NbW (space group Cmmm)
functional: the Boltzmann equation for a metal (on r²SCAN's electron-phonon coupling, with PBEsol's spin-orbit correction)
electron mean free path λ at 300 K (r2SCAN, with any SOC correction): 14.2 nm
intrinsic (phonon-limited) resistivity ρ$_e$-ph at T = 300 K (r²SCAN plus SOC correction, if any): 5.42 μΩ-cm
r2SCAN square-wire resistivity ρ (w = 8 nm, T = 300 K, any SOC correction included): 13.8 μΩ-cm
Drude relaxation time at 300 K: 14.7 fs
r2SCAN electrical resistivity anisotropy ratio (max/min, including any SOC correction): 1.02
ρ$_{ph}$(300 K) along the best-conducting direction (r2SCAN, SOC-corrected where applicable): 5.36 μΩ-cm

Ca$_2$Pd$_6$As$_5$ (space group I4/mmm)
functional: phonons alone in r²SCAN, at 300 K
electron mean free path λ at 300 K (r2SCAN, with any SOC correction): 3.4 nm
phonon-limited electrical resistivity at 300 K: 46.60 μΩ-cm

Lu2Cu2In (space group P4/mbm)
functional: the Boltzmann equation for a metal (on r²SCAN's electron-phonon coupling, with PBEsol's spin-orbit correction)
electron mean free path λ at 300 K (r2SCAN, with any SOC correction): 4.6 nm
intrinsic (phonon-limited) resistivity ρ$_e$-ph at T = 300 K (r²SCAN plus SOC correction, if any): 31.94 μΩ-cm
r2SCAN square-wire resistivity ρ (w = 8 nm, T = 300 K, any SOC correction included): 24.2 μΩ-cm
Drude relaxation time at 300 K: 8.4 fs
r2SCAN electrical resistivity anisotropy ratio (max/min, including any SOC correction): 2.17
ρ$_{ph}$(300 K) along the best-conducting direction (r2SCAN, SOC-corrected where applicable): 20.46 μΩ-cm

titanium tritelluride (space group P2$_1$/m)
functional: the Boltzmann equation for a metal (on r²SCAN's electron-phonon coupling, with PBEsol's spin-orbit correction)
electron mean free path λ at 300 K (r2SCAN, with any SOC correction): 3.2 nm
intrinsic (phonon-limited) resistivity ρ$_e$-ph at T = 300 K (r²SCAN plus SOC correction, if any): 104.11 μΩ-cm
r2SCAN square-wire resistivity ρ (w = 8 nm, T = 300 K, any SOC correction included): 52.3 μΩ-cm
electron transport relaxation time τ$_{tr}$ at 300 K (Drude model, r2SCAN, incl. any SOC correction): 5.1 fs
ρ$_{max}$/ρ$_{min}$ over crystal directions: 62.60
phonon-limited electrical resistivity at 300 K in the lowest-resistivity direction: 47.91 μΩ-cm

yttrium tetraboride (space group P4/mbm)
functional: phonons alone in r²SCAN, at 300 K
electron mean free path λ at 300 K (r2SCAN, with any SOC correction): 18.6 nm
intrinsic (phonon-limited) resistivity ρ$_e$-ph at T = 300 K (r²SCAN plus SOC correction, if any): 18.03 μΩ-cm

Tb$_4$Ni$_3$Rh (space group Pmm2)
functional: phonons alone in r²SCAN, at 300 K
electron mean free path λ at 300 K (r2SCAN, with any SOC correction): 4.2 nm
intrinsic (phonon-limited) resistivity ρ$_e$-ph at T = 300 K (r²SCAN plus SOC correction, if any): 37.59 μΩ-cm

PdGe$_2$ (space group Pnnm)
functional: phonons alone in r²SCAN, at 300 K
electron mean free path λ at 300 K (r2SCAN, with any SOC correction): 7.5 nm
phonon-limited electrical resistivity at 300 K: 19.64 μΩ-cm

Ni3Cd2In (space group P6/mmm)
functional: phonons alone in r²SCAN, at 300 K
electron mean free path λ at 300 K (r2SCAN, with any SOC correction): 12.7 nm
intrinsic (phonon-limited) resistivity ρ$_e$-ph at T = 300 K (r²SCAN plus SOC correction, if any): 12.22 μΩ-cm

Ba$_5$Ag$_6$ (space group Cmmm)
functional: phonons alone in r²SCAN, at 300 K
electron mean free path λ at 300 K (r2SCAN, with any SOC correction): 7.3 nm
intrinsic (phonon-limited) resistivity ρ$_e$-ph at T = 300 K (r²SCAN plus SOC correction, if any): 42.84 μΩ-cm

Sn$_5$Te$_6$ (space group R$\bar{3}$m)
functional: the Boltzmann equation for a metal (on r²SCAN's electron-phonon coupling, with PBEsol's spin-orbit correction)
electron mean free path λ at 300 K (r2SCAN, with any SOC correction): 3.7 nm
intrinsic (phonon-limited) resistivity ρ$_e$-ph at T = 300 K (r²SCAN plus SOC correction, if any): 112.74 μΩ-cm
r2SCAN square-wire resistivity ρ (w = 8 nm, T = 300 K, any SOC correction included): 134.7 μΩ-cm
Drude relaxation time at 300 K: 7.36 fs
r2SCAN electrical resistivity anisotropy ratio (max/min, including any SOC correction): 1.59
ρ$_{ph}$(300 K) along the best-conducting direction (r2SCAN, SOC-corrected where applicable): 98.80 μΩ-cm

cubic Laves phase yttrium dialuminide
functional: phonons alone in r²SCAN, at 300 K
electron mean free path λ at 300 K (r2SCAN, with any SOC correction): 7.5 nm
intrinsic (phonon-limited) resistivity ρ$_e$-ph at T = 300 K (r²SCAN plus SOC correction, if any): 28.42 μΩ-cm

CaPdSn$_2$ (space group Cmcm)
functional: the Boltzmann equation for a metal (on r²SCAN's electron-phonon coupling, with PBEsol's spin-orbit correction)
electron mean free path λ at 300 K (r2SCAN, with any SOC correction): 9.4 nm
intrinsic (phonon-limited) resistivity ρ$_e$-ph at T = 300 K (r²SCAN plus SOC correction, if any): 20.85 μΩ-cm
r2SCAN square-wire resistivity ρ (w = 8 nm, T = 300 K, any SOC correction included): 31.1 μΩ-cm
Drude relaxation time at 300 K: 10.9 fs
r2SCAN electrical resistivity anisotropy ratio (max/min, including any SOC correction): 1.24
ρ$_{ph}$(300 K) along the best-conducting direction (r2SCAN, SOC-corrected where applicable): 18.51 μΩ-cm

Si2Te3 (space group P-31m)
functional: the Boltzmann equation for a metal (on r²SCAN's electron-phonon coupling, with PBEsol's spin-orbit correction)
electron mean free path λ at 300 K (r2SCAN, with any SOC correction): 5.8 nm
intrinsic (phonon-limited) resistivity ρ$_e$-ph at T = 300 K (r²SCAN plus SOC correction, if any): 152.66 μΩ-cm
r2SCAN square-wire resistivity ρ (w = 8 nm, T = 300 K, any SOC correction included): 169.6 μΩ-cm
electron transport relaxation time τ$_{tr}$ at 300 K (Drude model, r2SCAN, incl. any SOC correction): 6.4 fs
ρ$_{max}$/ρ$_{min}$ over crystal directions: 3.26
phonon-limited electrical resistivity at 300 K in the lowest-resistivity direction: 117.41 μΩ-cm

CaGaSn (space group P6$_3$/mmc)
functional: the Boltzmann equation for a metal (on r²SCAN's electron-phonon coupling, with PBEsol's spin-orbit correction)
electron mean free path λ at 300 K (r2SCAN, with any SOC correction): 23.4 nm
intrinsic (phonon-limited) resistivity ρ$_e$-ph at T = 300 K (r²SCAN plus SOC correction, if any): 45.66 μΩ-cm
r2SCAN square-wire resistivity ρ (w = 8 nm, T = 300 K, any SOC correction included): 101.7 μΩ-cm
electron transport relaxation time τ$_{tr}$ at 300 K (Drude model, r2SCAN, incl. any SOC correction): 37.9 fs
ρ$_{max}$/ρ$_{min}$ over crystal directions: 1.42
phonon-limited electrical resistivity at 300 K in the lowest-resistivity direction: 36.60 μΩ-cm

3R-calcium digermanide
functional: phonons alone in r²SCAN, at 300 K
electron mean free path λ at 300 K (r2SCAN, with any SOC correction): 15.8 nm
intrinsic (phonon-limited) resistivity ρ$_e$-ph at T = 300 K (r²SCAN plus SOC correction, if any): 51.93 μΩ-cm

Sc$_5$SbSe$_4$ (space group Immm)
functional: the Boltzmann equation for a metal (on r²SCAN's electron-phonon coupling, with PBEsol's spin-orbit correction)
electron mean free path λ at 300 K (r2SCAN, with any SOC correction): 2.5 nm
phonon-limited electrical resistivity at 300 K: 56.63 μΩ-cm
r2SCAN square-wire resistivity ρ (w = 8 nm, T = 300 K, any SOC correction included): 63.4 μΩ-cm
electron transport relaxation time τ$_{tr}$ at 300 K (Drude model, r2SCAN, incl. any SOC correction): 4.0 fs
r2SCAN electrical resistivity anisotropy ratio (max/min, including any SOC correction): 1.23
ρ$_{ph}$(300 K) along the best-conducting direction (r2SCAN, SOC-corrected where applicable): 50.13 μΩ-cm